DFT results

GGA-PBEsol gives S$_{2}$Sc$_{2}$Se [Immm] an average fractional linewidth Γ/ω at room temperature from the phonon BTE with PBEsol force constants of 1.8 %, a κ$_{L}$ along the lowest-κ$_{L}$ direction (PBEsol, 300 K) of 6.32 W m-1 K-1, a PBEsol lattice thermal conductivity anisotropy κ$_{max}$/κ$_{min}$ at room temperature of 1.8, a largest eigenvalue of the κ$_{l}$ tensor at room temperature (Peierls–Boltzmann equation, DFT-PBEsol) of 11.37 W m-1 K-1, a MFP above which phonons contribute half of κ$_{L}$ at room temperature from the Boltzmann transport equation with PBEsol of 29.7 nm and a directionally averaged isotopically pure lattice thermal conductivity κ$_{lat}$ at room temperature from the Boltzmann transport equation with the PBEsol functional of 9.15 W m-1 K-1.

GGA-PBEsol predicts that CeO$_{4}$Se$_{2}$Th$_{2}$ [I4mm] (temperature: 300) has an average fractional linewidth Γ/ω at room temperature from the phonon BTE with PBEsol force constants of 1.7 % and a MFP above which phonons contribute half of κ$_{L}$ at room temperature from the Boltzmann transport equation with PBEsol of 29.1 nm.

GGA-PBEsol predicts that CeN$_{3}$Ta [R3c] has an average fractional linewidth Γ/ω at room temperature from the phonon BTE with PBEsol force constants of 3.4 %, a smallest eigenvalue of κ$_{lat}$ (PBEsol, phonon BTE, T = 300 K) of 5.38 W m-1 K-1, a lattice thermal conductivity anisotropy κ$_{max}$/κ$_{min}$ at room temperature (PBEsol, BTE) of 1.09, a largest eigenvalue of the κ$_{l}$ tensor at room temperature (Peierls–Boltzmann equation, DFT-PBEsol) of 5.86 W m-1 K-1, a MFP above which phonons contribute half of κ$_{L}$ at room temperature from the Boltzmann transport equation with PBEsol of 43.5 nm and a directionally averaged isotopically pure lattice thermal conductivity κ$_{lat}$ at room temperature from the Boltzmann transport equation with the PBEsol functional of 5.70 W m-1 K-1.

GGA-PBEsol predicts that SrS2 [I4/mcm] has an average fractional linewidth Γ/ω at room temperature from the phonon BTE with PBEsol force constants of 2.2 %, a κ$_{L}$ along the lowest-κ$_{L}$ direction (PBEsol, 300 K) of 3.91 W m-1 K-1, a PBEsol lattice thermal conductivity anisotropy κ$_{max}$/κ$_{min}$ at room temperature of 1.1, a largest eigenvalue of the κ$_{l}$ tensor at room temperature (Peierls–Boltzmann equation, DFT-PBEsol) of 4.15 W m-1 K-1, a MFP above which phonons contribute half of κ$_{L}$ at room temperature from the Boltzmann transport equation with PBEsol of 16.3 nm and a directionally averaged isotopically pure lattice thermal conductivity κ$_{lat}$ at room temperature from the Boltzmann transport equation with the PBEsol functional of 4.09 W m-1 K-1.

GGA-PBEsol gives filled skutterudite CeOs$_{4}$P$_{12}$ (temperature: 300) an average fractional linewidth Γ/ω at room temperature from the phonon BTE with PBEsol force constants of 0.4 % and a four-phonon scattering fraction for heat-carrying phonons at room temperature (BTE, PBEsol) of 3 %.